Computed values

YLuO₃ in R3c, uniaxially strained by +0.75% along [11-20] by DFT (PBEsol) -> theoretical Eg (direct) 4.184 eV
PbAl₂ZrSe₆ in I-42m by HSE06 hybrid DFT -> theoretical Eg (direct) 0.433 eV
SnSe, sheet, biaxial strain ε∥ = +1% by DFT (PBE) -> theoretical Eg (direct) 1.099 eV
LiNbCl6 in R-3 by GW (G0W0 from PBE) -> theoretical Eg (direct) 3.954 eV
NaAgO in I4/mmm by HSE06@PBE -> theoretical Eg (direct) 2.578 eV
perovskite BaSnO₃ by optB88-vdW (remark: doubtful: the gap is so narrow that the bands may be crossed or inverted) -> theoretical Eg (direct) 0.520 eV [experiment: smallest direct gap 3.5 eV (cubic perovskite, approximate)]
BaPbZnO₃ in Imm2, 2.5 GPa by DFT (PBE) -> theoretical Eg (direct) 1.737 eV
AlBNP in P3m1, -3% biaxial strain in the (0001) plane, other dimensions held by HSE06@PBE -> theoretical Eg (direct) 2.256 eV
ordered ZnSe₀.₅Te₀.₅ in R3m by DFT-LDA -> theoretical Eg (direct) 0.479 eV [experiment: ZnSe0.5Te0.5 (alloy, F-43m): band gap 2.12 eV]
ferroelectric LiNbO3 in R3c, +1.2% biaxial strain in the (11-20) plane by HSE06@PBE -> theoretical Eg (direct) 5.427 eV [experiment: unstrained LiNbO3 (R3c): smallest direct gap 3.9 eV (single crystal, 298 K, direct transition)]
SrCaO2 in P-6m2, +2% uniaxial strain along [1-100] by GW (G0W0 from PBE) -> theoretical Eg (direct) 4.699 eV
Cs2NaInF6 in Fm-3m by PBE0 -> theoretical Eg (direct) 8.650 eV